## WMg₃O₆ (space group P2₁/c, monoclinic)
a calculation of effective masses (r²SCAN on HSE06's structure, without spin-orbit coupling) results
energy separation between the CBM and the opposite-spin conduction band edge: 0.00 eV
splitting between the lowest and next conduction bands at the conduction band minimum: 0.33 eV
closest approach in energy of the top valence band to the next lower band around the VBM: 0.04 eV
smallest principal effective mass of holes: 3.12 m_e
highest hole effective mass in any crystal direction: 4.16 m_e
magnitude of the exchange splitting of the valence band edge: 0.00 eV

## B₄C (space group Cm, monoclinic)
a calculation of effective masses (r²SCAN on HSE06's structure, without spin-orbit coupling) results
energy separation between the CBM and the opposite-spin conduction band edge: 0.00 eV
splitting between the lowest and next conduction bands at the conduction band minimum: 1.00 eV
closest approach in energy of the top valence band to the next lower band around the VBM: 1.15 eV
smallest principal effective mass of holes: 0.37 m_e
highest hole effective mass in any crystal direction: 1.26 m_e
magnitude of the exchange splitting of the valence band edge: 0.00 eV